DFT-r2SCAN gives D022 WNi₃ an E_form of -0.04 eV atom⁻¹.
DFT-r2SCAN predicts that As1 Ga1 O3 (P6₃22, no. 182) has an E_form of -1.65 eV atom⁻¹.
DFT-r2SCAN gives Ba8 Hf8 O25 (Pmmm, no. 47) an E_form of -3.53 eV atom⁻¹.
HSEsol gives Mg8TiCd8Sn15P32 (P-4) an E_form of -0.27 eV atom⁻¹.
DFT-r2SCAN predicts that Cs1 Cu5 P2 Pd1 (P4/mmm, no. 123) has an E_form of -0.25 eV atom⁻¹.
DFT-r2SCAN predicts that C15b HfNi₅ has an E_form of -0.32 eV atom⁻¹.
r2SCAN+U gives Mn1 O8 Ti3 (P2/m, no. 10) an E_form of -2.90 eV atom⁻¹.
DFT-r2SCAN gives Na5Ca7Co4N12 (C2) an E_form of -0.50 eV atom⁻¹.
r2SCAN+rVV10 gives Cs2PrTe2Br (P-3m1) an E_form of -1.79 eV atom⁻¹.
r2SCAN+rVV10 predicts that Bi1 O7 V1 W1 (P1̄, no. 2) has an E_form of -2.20 eV atom⁻¹.
DFT-r2SCAN gives N1 O3 Sr2 Ta1 (Imm2, no. 44) an E_form of -2.75 eV atom⁻¹.
HSEsol predicts that pyrite-type CdS2 (Pa-3) has an E_form of -0.46 eV atom⁻¹.